Within DFT (LDA), Y2ScZr3N6 (C2/m) is found to have a DOS within ~0.4 eV of E_F of 0.253 states/eV per atom. Within AM05, the (10-10) surface plane of CsKNa2Te2 (P-3m1) (18.5 Å thick film) is found to have a calculated minimum vertical band gap of 1.483 eV. Within DFT (PBEsol), the (110) surface plane of MnIrCoAl (F-43m) (8.3 Å thick film) is found to have a surface energy of 2.5 J m⁻². Within TM, the (11-20) surface plane of Ba2Pt (R-3m) (11.3 Å thick film) is found to have a DOS within ~0.2 eV of E_F of 0.689 states/eV per atom.